Calculated properties

[PBEsol] Ga7P3As2Sb2 (R3m), +2.4% shear strain between [11-20] and [0001] (remark: without LO-TO splitting): highest phonon wavenumber at q = 0 (without LO–TO splitting) = 360 1/cm
[MACE-MPA-0 (machine-learned potential)] Mg2AlNbO6 (Fm-3m, cubic) (remark: without LO-TO splitting): highest phonon wavenumber at q = 0 (without LO–TO splitting) = 917 1/cm
[r2SCAN] Rb2AuI (P4/mmm, tetragonal) (remark: without LO-TO splitting): highest phonon wavenumber at q = 0 (without LO–TO splitting) = 92 1/cm
[PBEsol] InGa3P3Sb (P3m1, trigonal), ε_biax = -0.8% in the (11-20) plane (remark: without LO-TO splitting): highest phonon wavenumber at q = 0 (without LO–TO splitting) = 367 1/cm
[PET-OMAD-S+D3(BJ) (machine-learned potential)] ScAs3S6 (R3m), on the lattice of ScAs3Se6 (remark: without LO-TO splitting): highest phonon wavenumber at q = 0 (without LO–TO splitting) = 346 1/cm
[r2SCAN] C54-titanium disilicide, -2.4% [100] uniaxial strain (remark: without LO-TO splitting): highest phonon wavenumber at q = 0 (without LO–TO splitting) = 445 1/cm
[PBEsol] Ag2ZnGeTe4 (I-4, tetragonal) (remark: without LO-TO splitting): highest phonon wavenumber at q = 0 (without LO–TO splitting) = 212 1/cm
[PBEsol] Mg4NiRh (Cmmm, orthorhombic), ε_biax = -1% in the (010) plane (remark: without LO-TO splitting): highest phonon wavenumber at q = 0 (without LO–TO splitting) = 315 1/cm
[CHGNet 0.3.0+D3(BJ) (machine-learned potential)] Sn4TiS4Se6 (P3m1, trigonal), under an applied pressure of 4 GPa (remark: without LO-TO splitting): highest phonon wavenumber at q = 0 (without LO–TO splitting) = 297 1/cm
[rev-vdW-DF2] CsLiSe (P4/nmm, tetragonal) (remark: without LO-TO splitting): highest phonon wavenumber at q = 0 (without LO–TO splitting) = 345 1/cm
[PBEsol] HgCd3S2Te2 (P3m1), on the lattice of HgZn3S2Te2 (remark: without LO-TO splitting): highest phonon wavenumber at q = 0 (without LO–TO splitting) = 334 1/cm
[MACE-MPA-0 (machine-learned potential)] Ge2BiInTe5 (Cm, monoclinic) (remark: without LO-TO splitting): highest phonon wavenumber at q = 0 (without LO–TO splitting) = 157 1/cm